Simulation summary

Calculations on AsMg₃P (#156) (temperature: 900, bands: hse06, carriers: electrons, doping: 19) with strained cells' levels (r2SCAN, without spin-orbit coupling) yield a deformation potential Ξ of the conduction band of 2.6 eV.